HSE06 run on InGaZnO4 in P2/m, P on O's site, Ga and Zn ordered in rows, charge 0, spin 1/2, on the O site with 2 Ga and 2 Zn at a mean 2.03 Å, about Cs symmetry, nucleus: P with 2 Ga at 2.21 Å and 2 Zn at 2.22 to 2.42 Å, part of the defect and with the most spin (remark: this charge is never the stable one; the isotropic part lacks core polarization) finished: ³¹P isotropic hyperfine interaction a_iso = 204 MHz, b(³¹P) (A∥ = a + 2b) = 235 MHz
r2SCAN ΔSCF on r2SCAN+rVV10 geometries run on bare Si(100), with buckled dimers (p(2×2)), C atom (bonded to 2 H, C and Ga; C-C 1.53 Å, C-Ga 2.00 Å; one of 2 alike) of intact adsorbed GaEt3, coverage 0.85 per nm² (remark: not checked against measurements; at best metastable, as a reacted form is lower) finished: core-level C 1s binding-energy shift (relative to C bonded to 2 H, C and Ga in gaseous GaEt3) = -1.42 eV, initial-state part of the C 1s shift (relative to C bonded to 2 H, C and Ga in gaseous GaEt3) = 0.20 eV, final-state (screening) part of the C 1s shift (relative to C bonded to 2 H, C and Ga in gaseous GaEt3) = -1.62 eV